Calculated properties

According to DFT (r2SCAN), Bi substituting for Te in a sheet of tungsten(IV) telluride (WTe2) (substituted fraction x = 1/24) has a unit-cell parameter a of 3.559 Å, a thickness t measured between outermost atomic centres of 3.826 Å, a mean dopant–neighbour distance over the 3 closest atoms of 2.864 Å and a relative variation of the area per atom of -0.079 %.

According to DFT (r2SCAN), CaB2GeO6 in R-3, no. 148 has a unit-cell parameter a of 4.708 Å and a cell length c of 15.63 Å.

According to DFT (r2SCAN), Ba2In5Al3 in P-4m2 has a unit-cell parameter a of 4.841 Å, a cell length c of 11.74 Å, a crystallographic density Dx of 5.612 g/cm^3, a mean NN distance of 2.984 Å and a mean nearest-neighbour (NN) distance of aluminum for a coordination number of 4 of 2.792 Å.

According to DFT (r2SCAN), RbAgF2 in R-3m, no. 166 has a unit-cell parameter a of 4.032 Å and a cell length c of 21.07 Å.

At the DFT (PBEsol) level, Cd substituting for Mg in BaSr2Mg in C2/m, no. 12 (substituted fraction x = 1/8) shows a unit-cell parameter a of 8.359 Å, a unit-cell parameter b of 8.367 Å, a cell length c of 11.19 Å, a mean dopant–neighbour distance over the 8 closest atoms of 3.546 Å and a relative change in volume per atom of -0.649 %.

According to DFT (r2SCAN), BaSrCuGe in R3m has a unit-cell parameter a of 4.391 Å, a cell length c of 25.57 Å, a crystallographic density Dx of 4.214 g/cm^3, a mean NN distance of 2.900 Å and a shortest interatomic distance d_min of 2.536 Å.

At the DFT (PBEsol) level, K substituting for Gd in M'-gadolinium orthotantalate (substituted fraction x = 1/4) shows a unit-cell parameter a of 5.167 Å, a unit-cell parameter b of 5.570 Å, a cell length c of 5.415 Å, a mean dopant–neighbour distance over the 8 closest atoms of 2.595 Å and a relative change in volume per atom of 3.672 %.

At the r2SCAN+rVV10 level, TiMo3Se8 in Pmm2, no. 25 shows a unit-cell parameter a of 3.336 Å, a unit-cell parameter b of 12.93 Å and a cell length c of 5.816 Å.

According to DFT (PBEsol), Hf substituting for Cr in rock-salt chromium(III) nitride (Hf doping level: 25%) (remark: not the ground state) has a unit-cell parameter a of 4.242 Å, a mean dopant–neighbour distance over the 6 closest atoms of 2.121 Å and a relative change in volume per atom of 14.72 %.

According to DFT (r2SCAN), As substituting for Si (site 2 of 3) in GeSi6 in I41/amd, no. 141 (As doping level: 8.33%) has a unit-cell parameter a of 3.890 Å, a cell length c of 38.12 Å, a mean dopant–neighbour distance over the 4 closest atoms of 2.409 Å and a relative change in volume per atom of 0.550 %.

At the DFT (r2SCAN) level, Ge substituting for In in Zr5InPb3 in P63/mcm, no. 193 (substituted fraction x = 1/4) shows a unit-cell parameter a of 8.881 Å, a cell length c of 5.997 Å, a mean dopant–neighbour distance over the 8 closest atoms of 2.830 Å and a relative change in volume per atom of -0.815 %.

According to DFT (r2SCAN), Ag substituting for Zn (next to 4 Al and 8 Zn) in Zn3Al in P4/mmm, no. 123 (substituted fraction x = 1/24) has a unit-cell parameter a of 2.782 Å, a cell length c of 7.710 Å, a mean dopant–neighbour distance over the 12 closest atoms of 2.788 Å and a relative change in volume per atom of 0.585 %.

According to DFT (PBEsol), a (100) thin film of Sc3PdO (around 9 Å in thickness, indices relative to the ordered structure's axes) has a unit-cell parameter a of 6.028 Å, a unit-cell parameter b of 8.769 Å, a mean NN distance of 2.266 Å and a thickness t measured between outermost atomic centres of 8.105 Å.

At the DFT (r2SCAN) level, Zn substituting for Al (next to 6 Al, 2 Cu and 4 W) in W2RuCuAl4 in Pmm2, no. 25 (substituted fraction x = 1/16) shows a unit-cell parameter a of 2.942 Å, a unit-cell parameter b of 4.345 Å and a cell length c of 8.914 Å.

At the DFT (r2SCAN) level, Rb substituting for Cs in Cs2ZnS2 in Ibam, no. 72 (substituted fraction x = 1/12) shows a unit-cell parameter a of 7.252 Å, a unit-cell parameter b of 13.87 Å, a cell length c of 6.381 Å, a mean dopant–neighbour distance over the 10 closest atoms of 3.612 Å and a relative change in volume per atom of -0.801 %.

According to DFT (r2SCAN), CoPt2Ni in Pmm2, no. 25 has a unit-cell parameter a of 2.668 Å, a unit-cell parameter b of 3.731 Å and a cell length c of 5.338 Å.

According to hybrid DFT (HSE06), Rb2ZnGeSe4 in I-42m, no. 121 has a unit-cell parameter a of 8.357 Å and a cell length c of 6.659 Å.

At the hybrid DFT (HSE06) level, Sn substituting for Si in disilicon dinitride oxide (Si2N2O) in Cmc21, no. 36 (substituted fraction x = 1/16) shows a unit-cell parameter a of 8.965 Å, a unit-cell parameter b of 5.547 Å, a cell length c of 4.903 Å, a mean dopant–neighbour distance over the 4 closest atoms of 1.965 Å and a relative change in volume per atom of 2.540 %.

At the DFT (r2SCAN) level, Hf substituting for Ca (next to 3 Ir and 10 Sn) in Ca2RuIrSn4 in Amm2, no. 38 (substituted fraction x = 1/8) shows a unit-cell parameter a of 7.593 Å, a unit-cell parameter b of 4.292 Å, a cell length c of 10.77 Å, a mean dopant–neighbour distance over the 13 closest atoms of 3.269 Å and a relative change in volume per atom of -1.702 %.

At the HSE06+D3 level, ordered In0.875Ga0.125Se in R3m, no. 160 shows a unit-cell parameter a of 7.988 Å, a cell length c of 25.59 Å, a crystallographic density Dx of 5.303 g/cm^3, a mean NN distance of 2.593 Å and an average layer-to-layer distance of 8.529 Å.

At the DFT (PBEsol) level, Au substituting for Nb in niobium(II) sulfide (NbS) in P-3m1, no. 164 (substituted fraction x = 1/18) shows a unit-cell parameter a of 3.271 Å, a cell length c of 6.615 Å, a mean dopant–neighbour distance over the 6 closest atoms of 2.591 Å and a relative change in volume per atom of 1.430 %.

At the DFT (r2SCAN) level, BaIn2Ir4Sn4 in I-42m, no. 121 shows a unit-cell parameter a of 7.130 Å, a cell length c of 9.623 Å, a crystallographic density Dx of 10.93 g/cm^3, a mean NN distance of 2.701 Å and a shortest interatomic distance d_min of 2.585 Å.

At the DFT (r2SCAN) level, MgH4O2At2 in C2/m, no. 12 shows a unit-cell parameter a of 8.669 Å, a unit-cell parameter b of 9.365 Å and a cell length c of 4.362 Å.

According to DFT (r2SCAN), Ba5Sr2Ca5 in C2/m has a unit-cell parameter a of 14.20 Å, a unit-cell parameter b of 6.737 Å and a cell length c of 14.14 Å.

According to DFT (r2SCAN), Al substituting for Sn (12-fold site) in Y2Sn3Sb in I41/amd, no. 141 (substituted fraction x = 1/12) has a unit-cell parameter a of 4.347 Å, a cell length c of 33.56 Å, a mean dopant–neighbour distance over the 12 closest atoms of 3.382 Å and a relative change in volume per atom of -1.015 %.

According to r2SCAN+D3(BJ), Sb substituting for Te in HfTiSe3Te in P3m1 (1 in 4) has a unit-cell parameter a of 3.669 Å, a cell length c of 12.59 Å, a mean dopant–neighbour distance over the 3 closest atoms of 2.943 Å and a relative change in volume per atom of -1.079 %.

According to DFT (r2SCAN), NbWMo4 in Cmm2, no. 35 has a unit-cell parameter a of 3.171 Å, a unit-cell parameter b of 4.496 Å, a cell length c of 13.49 Å, a crystallographic density Dx of 11.41 g/cm^3, a mean NN distance of 2.722 Å and a shortest interatomic distance d_min of 2.708 Å.

At the DFT (r2SCAN) level, Zr9Mo3PdRh5 in P-31m, no. 162 (closely spaced impurity pair) shows a unit-cell parameter a of 8.080 Å, a cell length c of 11.40 Å and a minimum Pd–Pd separation of 4.665 Å.

According to DFT (r2SCAN), In substituting for Al in Nb4AlC2 in Cmcm (1 in 4) has a unit-cell parameter a of 3.302 Å, a unit-cell parameter b of 10.67 Å, a cell length c of 11.34 Å, a mean dopant–neighbour distance over the 6 closest atoms of 2.747 Å and a relative change in volume per atom of 1.589 %.

At the DFT (r2SCAN) level, Mn4CrSe8 in R-3m, no. 166 shows a unit-cell parameter a of 7.298 Å and a cell length c of 18.15 Å.

According to DFT (r2SCAN), Bi substituting for Sb in GaAl2P2Sb in Imm2, no. 44 (substituted fraction x = 1/5) has a unit-cell parameter a of 4.036 Å, a unit-cell parameter b of 4.037 Å, a cell length c of 17.11 Å, a mean dopant–neighbour distance over the 4 closest atoms of 2.650 Å and a relative change in volume per atom of 0.594 %.

At the hybrid DFT (HSE06) level, O substituting for F (site 1 of 2) in lithium hexafluorotitanate (Li2TiF6) in P42/mnm, no. 136 (O doping level: 8.33%) shows a unit-cell parameter a of 4.681 Å, a cell length c of 8.948 Å, a mean dopant–neighbour distance over the 3 closest atoms of 2.008 Å and a relative change in volume per atom of 1.310 %.